DFT results

ordered Sn₀.₂Ge₀.₈Te (P2₁/m, No. 11) | r2SCAN+rVV10 | magnetic moment per atom 0.00 μ_B/atom
Cs2Ti(TeO3)3 (P63/m) | r2SCANh | magnetic moment per atom 0.00 μ_B/atom
Li3TaSe4 (P-43m) | r2SCAN+rVV10 | magnetic moment per atom 0.00 μ_B/atom
RhSr₂C₂ (P3̄m1, No. 164) | DFT (r2SCAN) | magnetic moment per atom 0.03 μ_B/atom
K3AlF6 (Fm-3m) | r2SCAN+rVV10 | magnetic moment per atom 0.00 μ_B/atom
ScHF₄ (C2/m, No. 12) | DFT (r2SCAN) | magnetic moment per atom 0.00 μ_B/atom
Co₃Li₇O₁₀ (C2/m, No. 12) | r2SCAN+U (remark: the magnetic order is undecided) | magnetic moment per atom 0.20 μ_B/atom
Lu6O7S2 (R-3) | DFT (r2SCAN) | magnetic moment per atom 0.00 μ_B/atom